DFT results

- Ba<sub>6</sub>RhIn<sub>2</sub> [P2<sub>1</sub>/c]: r²SCAN mean Bader charge (Ba) 0.96 e, mean Bader charge (Rh) -1.73 e, mean Bader charge (In) -1.89 e